First-principles data

hexagonal close-packed Ru
functional: DFT (PBEsol)
remark: doubtful
mean magnitude of the group velocity on the Fermi surface: 6.605 10⁵ m/s

ordered Ta₀.₅Nb₀.₅Al₃ (space group P4/mmm, tetragonal)
functional: RPBE
density of electronic states g(E) within roughly 0.2 eV on either side of the Fermi level: 0.131 states/eV per atom

MoTaSi₂ (space group Pmm2, orthorhombic), at 2.5 GPa
functional: DFT (PBE)
density of electronic states g(E) within roughly 0.4 eV on either side of the Fermi level: 0.570 states/eV per atom

CuPF₄ (space group R-3m, rhombohedral)
functional: HSE03
theoretical Eg: 1.42 eV

ordered Ba₀.₅Sr₀.₅ZrO₃ (space group P4/mmm, tetragonal), +3.6% shear strain between [100] and [001]
functional: optB88-vdW
remark: doubtful: the result may have an error that comes from the set-up or the analysis
electron effective mass m*: 0.47 mₑ

talmessite (Ca₂MgH₄As₂O₁₀)
functional: MACE-MPA-0 (machine-learned potential)
remark: without LO-TO splitting
maximum zone-center phonon frequency (no LO-TO splitting): 2979 1/cm

BC8 C, +2.4% biaxial strain in the (110) plane, other dimensions held
functional: SevenNet-l3i5+D3(BJ) (machine-learned potential)
energy relative to the unstrained structure: 17.60 meV atom⁻¹
average in-plane stress (tensile positive): 21.33 GPa

Mg₃Co₁₁As₆P (space group Pm, monoclinic)
functional: DFT (PBE)
net spin moment: 0.03 μB/atom